We ran GGA-PBE on monoclinic PbGeSi2O8 in Pm (lattice fixed to that of WGeSi2O8) and found that its average nearest-neighbor distance is 1.829 Å and its mean bond length between the Pb site and its 6 nearest neighbours is 2.105 Å. We ran PET-OMat-S (machine-learned potential) on tetragonal tantalum arsenide in I4_1md (-3% equibiaxial strain in (110)) and found that its average volume per atom is 16.8 Å3/atom. When Ba2BiTaS6 in Fm-3m (at 4 GPa) is calculated with MACE-MPA-0 (machine-learned potential), the K0 is 66 GPa. When a sheet of SnPbSeTe is calculated with DFT-LDA, the calculated VBM–CBM gap is 0.45 eV. We ran GGA-PBE on Sn6As3I2Cl in C2/m and found that its cell length a is 7.487 Å, its lattice parameter b is 12.99 Å, its cell parameter along the c axis is 7.943 Å, its density is 5.559 g/cc, its average nearest-neighbor distance is 3.026 Å and its cell angle beta (conventional cell) is 108.4 degrees. When trigonal Sn2Si4C5Ge in P3m1 is calculated with r²SCAN (remark: doubtful: it includes the strain energy of another functional's geometry), the ΔHf is 0.15 eV/atom. We ran GGA-PBE on Zr4Co7Ge6 in Im-3m (+1.5% uniaxial strain along [001]) and found that its electronic DOS in a window of about ±0.4 eV centered on the Fermi energy is 0.553 states/eV per atom, its elastic strain energy is 2.061 meV per atom and its stress along the uniaxial loading direction (positive for tension) is 3.131 GPa. When rhombohedral Cd2SeTe in R3m is calculated with PET-OMat-S+D3(BJ) (machine-learned potential), the K0 is 43 GPa.